DFT results

Calculations on Hf2ZrSn3N8 (hafnium zirconium tin nitride) (space group C2/m, monoclinic) with GGA-PBEsol yield an energy of mixing from Hf3Sn3N8 and Zr3Sn3N8 in the R-3m structure of 0.621 meV/atom.